Calculated properties

compound	space group	method	E$_{onset}$ (direct absorption, α = 1/μm) [eV]	calculated absorption threshold measured from the band-gap energy [eV]	E$_{onset}$ (direct absorption, α = 10/μm) [eV]	α$_{dir}$(589 nm) [per μm]	ideal solar conversion efficiency of a 0.5 micron thick PV cell without phonon-assisted absorption [%]
BeSr$_{2}$O$_{3}$	No. 64	r2SCAN shifted to the HSE06 gap	5.84	0.34	6.14	0.00	0.0
InSrNaF$_{6}$	No. 163	r2SCAN shifted to the HSE06 gap	7.92	0.14	8.36	0.00	0.0
C19H18FNO	P21	r2SCAN+rVV10 shifted to the HSE06 gap	4.36	0.00	4.38	0.00	0.0
MgV$_{4}$O$_{10}$·4H$_{2}$O	No. 2	r2SCAN+U shifted to the HSE06 gap	3.33	0.15	3.49	0.00	1.9
PbMgCo2F8	P2/m	r2SCAN+U shifted to the HSE06 gap	5.37	0.44	6.26	0.00	0.0
AlBiBr$_{6}$	No. 2	r2SCAN+rVV10 shifted to the HSE06 gap	3.77	0.13	4.07	0.00	0.4
Fr4PdSi2O7	P-1	r2SCAN shifted to the HSE06 gap	4.27	0.34	5.18	0.00	0.0
bismuth phosphate (BiPO$_{4}$)	No. 141	r2SCAN shifted to the HSE06 gap	6.04	0.14	6.05	0.00	0.0
In$_{2}$MnMgBr$_{6}$	No. 2	r2SCAN+U+rVV10 shifted to the HSE06 gap	3.71	0.11	4.23	0.00	0.5
Pb$_{2}$CaRb$_{3}$F$_{9}$	No. 164	r2SCAN shifted to the HSE06 gap+SOC	4.44	0.00	4.70	0.00	0.0
GeH$_{2}$I$_{2}$	No. 12	r2SCAN+rVV10 shifted to the HSE06 gap	3.16	0.39	3.18	0.00	2.6
NiNaPS$_{4}$	No. 140	r2SCAN shifted to the HSE06 gap	3.23	0.62	3.37	0.00	2.2
Cs2UCl5F	Cm	r2SCAN+U shifted to the HSE06 gap	5.31	1.90	5.43	0.00	0.3
C$_{5}$H$_{6}$OS$_{2}$	No. 14	r2SCAN+rVV10 shifted to the HSE06 gap	4.27	0.08	4.36	0.00	0.0
Zn2Al3CrO8	R-3m	r2SCAN+U shifted to the HSE06 gap	5.89	0.59	6.53	0.00	0.0
MnMg$_{2}$BiO$_{6}$	No. 63	r2SCAN+U shifted to the HSE06 gap	3.53	0.03	3.58	0.00	1.1
BaLu2O4	Cmcm	r2SCAN shifted to the HSE06 gap	5.08	0.71	6.03	0.00	0.0
VK$_{2}$Br$_{5}$	No. 5	r2SCAN+U+rVV10 shifted to the HSE06 gap	3.17	0.05	4.08	0.00	1.3
CmSb3O9	Cmcm	r2SCAN shifted to the HSE06 gap	4.21	0.86	5.03	0.00	0.2
C18H20N4O6	P-1	r2SCAN+rVV10 shifted to the HSE06 gap	4.52	1.15	4.63	0.00	0.5
M-Ta$_{3}$LiO$_{8}$	-	r2SCAN shifted to the HSE06 gap	5.30	0.32	5.51	0.00	0.0
Zn$_{2}$MgCs$_{2}$S$_{4}$	No. 12	r2SCAN+rVV10 shifted to the HSE06 gap	4.05	0.09	4.67	0.00	0.0
C$_{2}$H$_{6}$AlF$_{4}$N$_{5}$	No. 43	r2SCAN+rVV10 shifted to the HSE06 gap	5.79	0.07	5.79	0.00	0.0
C15H12O4	P21	r2SCAN+rVV10 shifted to the HSE06 gap	2.78	0.00	2.89	0.00	7.4